First-principles data

the reaction of WCl₆ with CH₃SH to form W(CH₃S)Cl₅ and HCl in the gas phase was studied in PBE0-D3(BJ)//ωB97X-D3(BJ) (ωB97X-V for some structures) (remark: the same calculation in ωB97M-V missed its lab check on activation energies), where its enthalpic barrier at 298 K from infinitely separated reactants along the singlet reaction path equals 72.0 kJ/mol.